Calculated properties

We ran mBEEF on a (100) film of Nb2In5 (about 10 Å thick, with Zn for the outermost In) and found that its D(E) averaged from about 0.2 eV below to about 0.2 eV above EF is 0.801 states/eV per atom.
When La8Ge5As (I-4) is calculated with optB88-vdW, the D(E) averaged from about 0.4 eV below to about 0.4 eV above EF is 0.684 states/eV per atom.
We ran PBEsol+DMFT on the CrGa2Sb2 (010) surface (Ibam) (5.8 Å film) and found that its largest screened d-shell local moment in the paramagnetic phase is 2.342 μ_B and its largest instantaneous d-shell magnetic moment is 2.864 μ_B.
We ran r2SCAN on Ti substituting for Al in Mg2AlBiO6 (R3) (1 in 4) and found that its computed maximum gap around the Fermi energy is 1.909 eV and its computed E_LUMO − E_HOMO is 0.000 eV.